{"compound": "BH3* dissociation to BH2* + H* on B/Ru(0001) with 23.6 B atoms/nm²", "system": "surface cell area 1.02 nm²", "method": "harmonic transition-state theory on RPBE//rev-vdW-DF2", "remark": "the layer has a lower arrangement that the search missed; the saddle has no imaginary mode on a rigid slab; counts from the reactant's rearranged layer; the top may be too high, as its layer is in a higher form than the reactant's; the search may have missed a lower arrangement of the layer", "log10 of the reaction probability per collision from the gas (300 °C)": 0.0}
{"compound": "reaction MoCp(CO)2(NO)* → MoCp(CO)(NO)* + CO* on Mo(110) precovered with 6.8 O per nm²", "system": "surface cell area 1.75 nm²", "method": "harmonic transition-state theory on rev-vdW-DF2", "remark": "this method missed its lab check on clean surfaces' barriers; the barrier may be too high, as the path starts above the reactants' lowest state; may be too fast, as any rise to the separated fragments isn't counted", "log10 of the reaction probability per collision from the gas (300 °C, if the layer doesn't block it)": 0.0}
{"compound": "reaction Ir(acac)(CO)2* → Ir(acac)(CO)* + CO* on Ir(111) precovered with 2.5 acac per nm²", "system": "1.61 nm² cell, acac: acetylacetonate", "method": "harmonic transition-state theory on RPBE//rev-vdW-DF2", "remark": "may be too fast, as any rise to the separated fragments isn't counted", "log10 of the reaction probability per collision from the gas (300 °C, if the layer doesn't block it)": -20.3}
{"compound": "adsorbed CH3OH → adsorbed CH3O + adsorbed H on Rh(111) bearing 2.5 Me-amd ligands per nm²", "system": "1.57 nm² cell, Me-amd: N,N'-dimethylacetamidinate", "method": "harmonic transition-state theory on optB88-vdW//rev-vdW-DF2", "remark": "the same calculation in rev-vdW-DF2 missed its lab check on clean surfaces' barriers; any barrier to entering the layer is left out", "log10 of the reaction probability per collision from the gas (300 °C, if the layer doesn't block it)": -2.3}